Computed values

| Compound | Symmetry | Functional | Result |
|---|---|---|---|
| Fe2Pd7 | P-62m | PBEsol | density of states within about 0.2 eV of the Fermi energy 0.725 states/eV per atom; spin polarization P close to the Fermi level -41.19 %; largest atomic spin magnetic moment 3.154 μB |
| MnFeIr2Co2In2 | No. 115 | PBEsol | density of states within about 0.2 eV of the Fermi energy 0.339 states/eV per atom; spin polarization P close to the Fermi level 37.72 %; largest atomic spin magnetic moment 3.308 μB |
| SbBi3 | Im-3m | OFR2 | density of states within about 0.2 eV of the Fermi energy 0.551 states/eV per atom |
| CoSnAl2 | Cmcm | r2SCAN+rVV10 | density of states within about 0.2 eV of the Fermi energy 0.388 states/eV per atom |